Within r²SCAN, Al1 In1 O5 Zn2 [P6_3mc] is found to have a magnetic moment of 0.00 μB/atom.

B1 Li1 Ru1 [Pbcm] was studied in r²SCAN, where its magnetic moment equals 0.00 μB/atom.

Within HSEsol, Cu3 K1 Na2 P2 [R-3m] is found to have a magnetic moment of 0.00 μB/atom.

Mn1 O4 P1 [Cmcm] was studied in PBE, where its magnetic moment equals 0.67 μB/atom.

Fe2P-type MnFeP was studied in PBE, where its magnetic moment equals 1.38 μB/atom.

F2 Hg4 O1 [I-42d] was studied in r2SCAN+rVV10, where its magnetic moment equals 0.00 μB/atom.

Cu1 Ir2 P1 Sn4 [I-42m] was studied in r²SCAN, where its magnetic moment equals 0.00 μB/atom.

Ge1 Hg1 Se4 Tl2 [I-42m] was studied in r²SCAN, where its magnetic moment equals 0.00 μB/atom.